* MoC(101̄0)/SnO₂(110) interface: r2SCAN+rVV10 (remark: this method failed a lab check: work of separation) work of separation 1.61 J/m2
* Nb(110) deposited on Zr-terminated CaZrO₃(010) (orthorhombic perovskite type): r2SCAN+rVV10 (remark: this method failed a lab check: a work of adhesion's change between two substrates) work of separation 2.01 J/m2, W_adh (upper limit 2 × metal surface energy) 2.01 J/m2, contact angle θ 101 deg
* Ta₃N (I4/mmm): DFT (r2SCAN) volume 14.7 A^3/atom
* TiAl(101) deposited on Al-terminated LiAlO₂(101) (γ-LiAlO2 type): r2SCAN+rVV10 (remark: this method failed a lab check: a work of adhesion's change between two substrates) work of separation 2.01 J/m2, W_adh (upper limit 2 × metal surface energy) 2.01 J/m2, contact angle θ 91.2 deg
* TiSi₂(021) (Cmcm) deposited on InF₃(101̄4): r2SCAN+rVV10 with HSE06 band edges (remark: this method failed a lab check: a barrier's change between two metals on one substrate) electron Schottky barrier 0.892 eV, hole Schottky barrier 5.55 eV
* TaN(101̄1) (P6̄2m)/Ga₂AsP(112) [zincblende (110)] interface: r2SCAN+rVV10 (remark: this method failed a lab check: work of separation) work of separation 1.82 J/m2
* ZrSiO₄(100)/YPO₄(100) interface: r2SCAN+rVV10 work of separation 2.11 J/m2, shortest distance across the interface 2.21 Å, interface dipole potential 0.202 eV
* ScSi/GaSb(110): r2SCAN with HSE06 band edges (remark: this method failed a lab check: a barrier's change between two contacts on one III–V crystal; this method failed a lab check: a barrier's change between two nitrides or other such compounds on Si or Ge) electron Schottky barrier 0.276 eV, hole Schottky barrier 0.262 eV
* film of InBr(010) on GeS(100): r2SCAN+rVV10 with HSE06 band edges valence band offset of the film with respect to the substrate 0.737 eV, conduction band offset of the film with respect to the substrate 0.355 eV
* BaSnO₃(100)/Ba₂SnO₄(001) interface, fit 2: r2SCAN+rVV10 work of separation 0.881 J/m2, shortest distance across the interface 2.09 Å, interface dipole potential 2.00 eV
* TiN(001) deposited on Sc₂Si₂O₇(111) (thortveitite type): r2SCAN+rVV10 separation between the metal and substrate slabs 2.03 Å
* Fm-3m NaCl(100) on I-43m Ca4Al6O13(100): r2SCAN+rVV10 work of separation 0.630 J/m2, shortest distance across the interface 2.26 Å, interface dipole potential 0.993 eV
* Ni₃Sn₄(001)/NaCl(100) interface: r2SCAN+rVV10 (remark: this method failed a lab check: work of separation) work of separation 0.288 J/m2
* film of RbN₃(100) on CuGaS₂(101): r2SCAN+rVV10 with HSE06 band edges valence band offset of the film with respect to the substrate -1.65 eV, conduction band offset of the film with respect to the substrate 1.72 eV
* ErHf2Os3 (P4/mmm): DFT (r2SCAN) volume 17.6 A^3/atom
* tetragonal MoO₂(001) deposited on CaO(100): r2SCAN+rVV10 with HSE06 band edges (remark: this method failed a lab check: a barrier's change between two metals on one substrate) electron Schottky barrier 2.06 eV, hole Schottky barrier 3.26 eV